Simulation summary

LiBeSb (space group F-43m); DFT-r2SCAN; shear modulus 36.1 GPa; Young's modulus 88.3 GPa
CrRu2Rh2 (space group I4/mmm); DFT-r2SCAN; shear modulus 163 GPa; Young's modulus 402 GPa